DFT results

monoclinic Mo$_2$B$_2$O$_9$ in P2$_1$/c by r²SCAN => K$_0$ 37 GPa
orthorhombic Y$_2$CoNi$_9$ in Cmmm by r²SCAN => enthalpy of formation -0.27 eV per atom
monoclinic W$_3$S$_7$ in P2 by r²SCAN+rVV10 => volume per atom 20.1 Å3/atom
orthorhombic CuIn$_3$Si$_2$ in Cmcm by r²SCAN => total magnetic moment per atom 0.00 μB per atom